1. KNa2BaFeTi3Si4O18 [#1]: r²SCAN+U, with HSE06's ε∞ static dielectric constant 10.2
2. Ba4Nb2O9 [#176]: DFT-HSE06 static dielectric constant 18.5
3. defect chalcopyrite ZnGa2Te4: DFT-r2SCAN static dielectric constant 11.6
4. Hg2BeTe3 [#44]: DFT-r2SCAN static dielectric constant 17.7